Simulation summary

## orthorhombic TaMo₄ in Fmmm
PBE results
V/N: 16.2 Å^3/atom

## tetragonal Cu₃Ag₃Sn₂ in P4mm
PBE results
V/N: 17.4 Å^3/atom

## trigonal ZrSe₂ in P3̄m1, +2% uniaxial strain along [1-100]
LDA results
lowest zone-center optical phonon frequency (negative if imaginary): 106.5 cm⁻¹

## InGa3N3Sb in P3m1, -0.8% biaxial strain in the (0001) plane
rVV10 results
strain along the (0001) plane normal: 0.180 %